1. tetragonal Ag1 Al1 Cd2 Te4 (I-42m): r²SCAN+rVV10 heat of formation -0.46 eV per atom
2. Mo3B2 (P4/mbm): DFT (r2SCAN) shear modulus G 186 GPa, E-modulus 467 GPa